PBEsol run on OsIrLi2O6 (R3) finished: atomic volume = 10 Å³ per atom
SevenNet-l3i5 (machine-learned potential) run on GaBAsSb (R3m) finished: frequency of the lowest Γ-point optical mode (negative values denote imaginary frequencies) = 73.80 cm^-1